Calculated properties

DFT (LDA) gives Mg3Hf5Zr (No. 8) (remark: doubtful: it includes the strain energy of another functional's geometry) a formation energy referenced to the R-3m phases of MgZr2 and MgHf2 of 1.481 meV per atom.